monoclinic YSiHBrF$_{3}$ in #6 by r2SCAN -> V/N 18 Å3/atom
tetragonal Hg$_{7}$Se$_{2}$ in #115 by r²SCAN+rVV10 -> V/N 27 Å3/atom